Calculated properties

| Formula | Theory | Remark | E_a relative to separately adsorbed reactants [eV] |
|---|---|---|---|
| the reaction cyclo[C(CHCH)CHCHCHCHCH]* + O* → cyclo[C(CHC)CHCHCHCHCH]* + OH* on Ru(10-15) | r²SCAN+rVV10//rev-vdW-DF2 | the same calculation in rev-vdW-DF2 missed its lab check | 1.29 |
| reaction MoH2Cp2* + H* → MoH2(Cp)* + CpH* on Mo(110) | r²SCAN+rVV10//rev-vdW-DF2 | the same calculation in rev-vdW-DF2 missed its lab check; the saddle is only one stage's, and another may be higher; a lower minimum lies just before the saddle; DFT didn't follow the whole path; the top lies below the separated reactants or products | -0.38 |